Computed values

Al4Si2O8(OH)F3 (Pc)
functional: r²SCAN
energy separation between the two highest valence bands: 0.01 eV

Bi3Mg4K (P4/mmm, no. 123)
functional: r²SCAN+rVV10
energy separation between the two highest valence bands: 0.19 eV

V2KIO8 (C2/m, no. 12)
functional: r²SCAN
energy separation between the two highest valence bands: 1.18 eV

C10H8N2 (P21/c, no. 14)
functional: r²SCAN+rVV10
energy separation between the two highest valence bands: 0.00 eV

TiZr3O8 (I-42m, no. 121)
functional: r²SCAN
energy separation between the two highest valence bands: 0.00 eV

Bi4Ni4Ti3 (I-42m, no. 121)
functional: r²SCAN
energy separation between the two highest valence bands: 0.10 eV

RbCs3Po2 (P-4m2, no. 115)
functional: r²SCAN+rVV10
energy separation between the two highest valence bands: 0.00 eV

HgPbF4 (I4/mcm, no. 140)
functional: r²SCAN
energy separation between the two highest valence bands: 0.14 eV

KHfON (Pca21)
functional: r²SCAN
energy separation between the two highest valence bands: 0.02 eV

YKCs2Br6 (P21/c, no. 14)
functional: r²SCAN+rVV10
energy separation between the two highest valence bands: 0.00 eV

Pb2TlKCl6 (R3, no. 146)
functional: r²SCAN+rVV10
energy separation between the two highest valence bands: 0.50 eV

C34H22N2S6 (P-1, no. 2)
functional: r²SCAN+rVV10
energy separation between the two highest valence bands: 0.17 eV